Computed values

[r2SCAN] monoclinic HfO2 in P21/c, F on O's site next to Zr on Hf's site, charge -1, on the O site with 3 Hf at 2.04 to 2.14 Å (remark: such values missed their lab check): O 1s XPS binding energy shift from the pristine host (initial-state approximation, one atom 3.3 Å away from the defect center) = -0.04 eV, O 1s XPS binding energy shift from the pristine host (initial-state approximation, one atom 3.5 Å away from the defect center) = 0.04 eV, O 1s XPS binding energy shift from the pristine host (initial-state approximation, one atom 4.7 Å away from the defect center) = -0.31 eV, O 1s XPS binding energy shift from the pristine host (initial-state approximation, one atom 5.2 Å away from the defect center) = -0.31 eV, O 1s XPS binding energy shift from the pristine host (initial-state approximation, one atom 6.2 Å away from the defect center) = -0.32 eV